Within PBEsol+SOC, tetragonal Ga2GeTe (space group #122) ((001) biaxial strain, ε = +3%) (remark: doubtful: the gap is so narrow that the bands may be crossed or inverted) is found to have a calculated smallest direct gap of 0.065 eV.